First-principles data

InSbF6 (C2/m), -1.5% uniaxial strain parallel to [100] by DFT-r2SCAN (remark: doubtful) → reciprocal of the direction-averaged inverse hole effective mass 1.310 m0
Hf2MnPt9 (P4/mmm), collinear AFM, moments changing sign from one (001) plane to the next by DFT-HSE06 → calculated energy band gap 0.00 eV
NaAuTe2 (C2/m), +1% (001) biaxial strain by DFT-r2SCAN (remark: doubtful) → unit-cell parameter c 6.867 Å, (001) out-of-plane strain -1.046 %
TiAg2Al (Fm-3m) by AM05 → E_f -0.13 eV/atom
ScYAsSb (R3m) by HISS (remark: without LO-TO splitting) → ω_max(Γ) 254 cm^-1
Mg2MnSe3 (Imm2), under 4 GPa pressure by DFT-PBEsol → magnetic moment per atom 0.83 μ_B/atom
MgVRh2 (Fm-3m) by DFT-r2SCAN → magnetic moment per atom 0.24 μ_B/atom
Ni7Ga (I4/mmm) by DFT-HSE06 → magnetic moment per atom 0.64 μ_B/atom
SnGe2SeTe2 (P-3m1) by DFT-HSE06 → calculated energy band gap 0.17 eV
Mg2ZrAg (I4/mmm) by EAM (force field) → volume per atom 20.3 A^3/atom
LaCu (P63/mmc) by DFT-HSE06 → E_f -0.12 eV/atom
MoSn2O6 (P42/mnm) by DFT (LDA) → N(E) within ~0.4 eV of EF 0.411 states/eV per atom, spin polarization ratio near the Fermi energy 30.04 %, maximum site-projected spin moment 1.000 μB
C20H14N2O8 (P-1), under 8 GPa pressure by SevenNet-l3i5+D3(BJ) (machine-learned potential) (remark: without LO-TO splitting) → ω_max(Γ) 3335 cm^-1
Hf4Fe3Pt (P4/mmm) by DFT-PBEsol (remark: without LO-TO splitting) → ω_max(Γ) 235 cm^-1
Cs2NaZnF6 (Fm-3m), -1% (111) biaxial strain by DFT-r2SCAN → strain energy per atom 0.840 meV/atom, average of the two in-plane principal stresses (tension taken as positive) -0.852 GPa
Ir3Ni3Ge2Si2 (Cm) by DFT-HSE06 → calculated energy band gap 0.00 eV